Simulation summary

At the optB86b-vdW level, orthorhombic Si6Sn2CGe3 in Fmm2 (remark: doubtful: it includes the strain energy of another functional's geometry) shows an energy of mixing from Si2CGe and Si2SnGe in the Fmm2 structure of 29.72 meV/atom.